Compound & System & Functional & Remark & Result \\
\hline
acac release from adsorbed SiCl₃OC(CH₃)(CHC(CH₃)(O)) to give adsorbed acac and adsorbed SiCl₃ on Ni/Si-terminated NiSi(010) (axes b < a < c) & acac: acetylacetonate & optB88-vdW//rev-vdW-DF2 & the same calculation in rev-vdW-DF2 missed its lab check; the path may rise further; only an estimate, as no saddle converged & E_TS relative to the gas-phase reactant -2.01 eV \\
In-Ga-Zn oxide (amorphous, 5:1:3 metal atomic ratio) & In atom (neighbours O at 2.12, 2.12, 2.16, 2.19, 2.33 and 2.46 Å; nearest metal Zn at 3.23 Å; 3.67 Å from the defect) at interstitial H (charge +1; as a hydroxyl; nearest metals Ga at 2.3 Å, In at 2.5 Å, Ga at 2.8 Å, In at 2.9 Å and Zn at 3.0 Å) & LAK ΔSCF on r2SCAN geometries & not checked against measurements; a learned potential made the glass; includes a lasting rearrangement of the glass; without the cell's charged background, about 0.2 eV higher per unit of positive charge & In 3d XPS binding energy shift vs. the mean over In atoms in the defect-free film -0.19 eV \\